Computed values

* orthorhombic AuCsMgSe₂ (No. 67): PBEsol formation energy -0.95 eV/atom
* rhombohedral Mg₅Se₈Sn₃ (No. 166): PBEsol formation energy -0.90 eV/atom
* Ba2SrCdS4 (Cmmm): PBEsol formation energy -1.65 eV/atom
* tetragonal Ag₅InSr (No. 119): PBEsol formation energy -0.20 eV/atom
* rhombohedral Cu₂MgS₂ (No. 166): HSE06 formation energy -0.74 eV/atom
* PbSi5C6 (Pmm2): PET-OMAD-S (machine-learned potential) formation energy 0.11 eV/atom
* rhombohedral MgSe₃Ti (No. 148): PBEsol formation energy -1.09 eV/atom
* rhombohedral FeMn₂MoO₆ (No. 146): PBEsol (remark: doubtful) formation energy -1.56 eV/atom
* orthorhombic InLiO₆Si₂ (No. 21): r2SCAN formation energy -2.60 eV/atom
* tetragonal AsGeRu₂Sr (No. 107): SCAN (remark: doubtful: it includes the strain energy of another functional's geometry) formation energy -0.71 eV/atom
* tetragonal ordered ZnS₀.₅Se₀.₅ (No. 115): WC formation energy -0.74 eV/atom
* tetragonal ordered Sn₀.₁Ge₀.₃Si₀.₆ (No. 119): HSE06 formation energy 0.06 eV/atom
* monoclinic Ge₄MoNbTi₆ (No. 12): PET-OMat-S (machine-learned potential) formation energy -0.50 eV/atom
* rhombohedral BaCu₃Si (No. 160): PBEsol+SOC (remark: doubtful: it includes the strain energy of another functional's geometry) formation energy -0.10 eV/atom
* rhombohedral La₂O₆PdZn (No. 148): optB86b-vdW (remark: doubtful: it includes the strain energy of another functional's geometry) formation energy -2.42 eV/atom
* monoclinic NbSi₆TiW (No. 3): PET-OMAD-S (machine-learned potential) formation energy -0.58 eV/atom